DFT results

| compound | space group | method | E_form [eV per atom] |
|---|---|---|---|
| Li2AuPO4 | Pmn2_1 | HSE06 | -1.9 |
| YMg4Al7C8 (yttrium magnesium aluminum carbide) | P3m1 | HSE06 | -0.1 |